{"compound": "Cd2InVAs4", "space_group": "I-4", "system": "W substituting for V, 1 in 4", "method": "DFT (r2SCAN)", "remark": "doubtful: it includes the strain energy of another functional's geometry", "ΔE_sub [eV]": 1.2}